Formula; Case; Functional; Remark; Ru-C separation at the saddle point for the dissociating bond [Å]; Absolute value of the transition-state imaginary frequency, frozen slab [cm-1]; net QTAIM charge on the adsorbate in the transition state [e]; ΔZPE‡ (forward) [eV]
the reaction Ru(EtCp)2* → Ru(EtCp)* + (EtCp)* on Ru(10-15) precovered with 5.9 NH per nm²; 1.69 nm² cell; rev-vdW-DF2; "the barrier may be too high, as the path starts above the reactants' lowest state; the layer rearranges into a higher form than its reference, and a lower one may exist; the search may have missed a lower arrangement of the layer"; 2.83; 120; -0.34; -0.02